[HSE06] rock-salt MgO, (Ga_Mg + V_O) complex, charge 0, spin 1/2, about C4v symmetry, nucleus: Mg with 5 O at 2.06 to 2.11 Å, 2.86 Å from the atom with the most spin, mean of 4 alike (remark: the isotropic part lacks core polarization): principal value of A(²⁵Mg) with the lowest magnitude = -5.67 MHz, ²⁵Mg principal hyperfine coupling constant of intermediate magnitude = -5.69 MHz, principal value of A(²⁵Mg) with the greatest magnitude = -7.93 MHz